Calculated properties

Within DFT-HSE06, tetragonal CuBe2GaTe4 in I-4 is found to have a calculated least direct gap of 1.82 eV, a calculated band gap with spin-orbit coupling of 1.36 eV, a density of 5.54 g/cm³ and an energy above competing phases of 14 meV/atom.
monoclinic ZnSnSbP in Cc was studied in DFT-HSE06, where its calculated least direct gap equals 0.93 eV.
Within DFT-HSE06, ZnIn2SnN4 in Pmn21 is found to have a calculated least direct gap of 0.99 eV and a calculated band gap with spin-orbit coupling of 0.99 eV.
Within DFT-HSE06, MgHfO3 in R3c is found to have a calculated least direct gap of 6.93 eV, a density of 7.32 g/cm³ and an energy above competing phases of 29 meV/atom.
Within DFT-HSE06, Ag2Cr2O7 in P-1 is found to have a calculated least direct gap of 2.50 eV.
Ag2CdGeTe4 in I-4 was studied in HSE06+D3, where its calculated least direct gap equals 0.96 eV, its density equals 6.17 g/cm³ and its energy above competing phases equals 27 meV/atom.
Within DFT-HSE06, rhombohedral zirconium nitride bromide in R-3m is found to have a calculated least direct gap of 3.06 eV and a calculated band gap with spin-orbit coupling of 2.34 eV.
CsAlTe3 in P21/c was studied in DFT-HSE06, where its calculated least direct gap equals 2.23 eV and its calculated band gap with spin-orbit coupling equals 1.99 eV.
Within DFT-r2SCAN, rhombohedral ordered Mg0.5Hg0.5Te in R3m is found to have a calculated least direct gap of 0.61 eV.
stannite-type copper magnesium tin selenide was studied in DFT-HSE06, where its calculated least direct gap equals 0.96 eV and its calculated band gap with spin-orbit coupling equals 0.88 eV.
Within DFT-HSE06, orthorhombic La11LuGa20O48 in F222 is found to have a calculated least direct gap of 4.82 eV, a calculated band gap with spin-orbit coupling of 4.81 eV, a density of 6.39 g/cm³ and an energy above competing phases of 2 meV/atom.
Within DFT-HSE06, stannite Ag2CdGeSe4 in I-42m is found to have a calculated least direct gap of 0.88 eV and a calculated band gap with spin-orbit coupling of 0.78 eV.
Within DFT-HSE06, orthorhombic ordered Mg0.75Cd0.25O in Pmn21 is found to have a calculated least direct gap of 3.85 eV.
Within DFT-HSE06, monoclinic ordered In0.25Al0.75N in Cm is found to have a calculated least direct gap of 3.50 eV.
monoclinic Ag2NiF4 in P21/c was studied in DFT-HSE06, where its calculated least direct gap equals 2.81 eV and its calculated band gap with spin-orbit coupling equals 2.59 eV.